Calculated properties

K2TlAsF6 (R3) was studied in SevenNet-l3i5 (machine-learned potential) (remark: without LO-TO splitting), where its highest-frequency Γ mode without LO–TO splitting equals 445 cm^-1.
trigonal In2GaNAs2 (P3m1, trigonal) was studied in hybrid DFT (HSE06) (remark: without LO-TO splitting), where its highest-frequency Γ mode without LO–TO splitting equals 580 cm^-1.